Simulation summary

[HSE06+SOC] ScNbCo2Bi2 in Pmn21, electrons: peak relaxation-time-normalized power factor at room temperature = 15 ×10¹⁰ W/(m K² s), peak relaxation-time-normalized power factor at 600 K = 36 ×10¹⁰ W/(m K² s), peak relaxation-time-normalized power factor at 900 K = 54 ×10¹⁰ W/(m K² s)
[r²SCAN+rVV10] CaInBr3 in Cmcm: E_above_hull = 0.0 meV/atom, atomization energy per atom = 3.54 eV per atom, ρ = 4.13 g/cm3
[HSE06+SOC] Sr2Ca3Sb4 in P2_1/c: intrinsic Seebeck coefficient at room temperature with DOS scattering = 695 μV/K, intrinsic Seebeck coefficient at 600 K with DOS scattering = 226 μV/K, intrinsic Seebeck coefficient at 900 K with DOS scattering = 37 μV/K
[HSE06+SOC] MgTiN2 in R-3m: intrinsic conductivity per unit relaxation time (σ/τ) at T = 600 K = 3.7e-05 ×10¹⁸ per Ω m s, intrinsic conductivity per unit relaxation time (σ/τ) at T = 900 K = 0.0045 ×10¹⁸ per Ω m s
[r²SCAN+U+rVV10] NH4V(NH3)O(PO4) in P2_1: calculated band gap E_g = 2.54 eV
[PBEsol+U] Li2EuSiO4 in P3_121: longitudinal e_max = 0.17 C m⁻², maximum longitudinal piezoelectric strain constant = 1.6 pC/N, largest shear piezoelectric modulus d = 3.3 pC/N, absolute value of the hydrostatic piezoelectric charge coefficient = 0.0 pC/N, maximum longitudinal g coefficient = 19.7 mV m/N, maximum k_t² = 0.2 %
[r²SCAN] K3VO2(SO4)2 in P21: C44 = 11.3 GPa, C55 = 10.4 GPa, C66 = 12.0 GPa, C15 = -3.1 GPa, C25 = 2.6 GPa, C35 = -5.0 GPa
[r²SCAN] LaBiAl2O6 in Imm2: phonon free energy at 50 K = 68 meV/atom, phonon free energy at 100 K = 66 meV/atom, phonon free energy at 200 K = 57 meV/atom, phonon free energy at 298 K = 41 meV/atom, phonon free energy at 600 K = -44 meV/atom, phonon free energy at 1000 K = -213 meV/atom
[r²SCAN+SOC] SrSnGeO5 in C2/c, electrons: peak relaxation-time-normalized power factor at room temperature = 2.4 ×10¹⁰ W/(m K² s), peak relaxation-time-normalized power factor at 600 K = 6.8 ×10¹⁰ W/(m K² s), peak relaxation-time-normalized power factor at 900 K = 12 ×10¹⁰ W/(m K² s)
[HSE06+SOC] ZrTiO4 in P1, electrons (remark: The electrons are so heavy that they may hop rather than move in bands, which the calculation assumes): Seebeck coefficient at 900 K and a carrier concentration of 1e+18 cm⁻³ = -802 μV/K, Seebeck coefficient at 900 K and a carrier concentration of 1e+19 cm⁻³ = -604 μV/K, Seebeck coefficient at 900 K and a carrier concentration of 1e+20 cm⁻³ = -405 μV/K, Seebeck coefficient at 900 K and a carrier concentration of 1e+21 cm⁻³ = -207 μV/K
[r²SCAN+rVV10] PdBr2 in C2/c, temperature: 300 K: 50% thermal conductivity accumulation frequency at 100 nm grain size = 71 cm⁻¹, 90% thermal conductivity accumulation frequency at 100 nm grain size = 114 cm⁻¹
[r²SCAN] MgAs2O4 in P42/mbc: Mg RMS displacement per axis at 0 K = 0.050 Å, As RMS displacement per axis at 0 K = 0.040 Å, O RMS displacement per axis at 0 K = 0.059 Å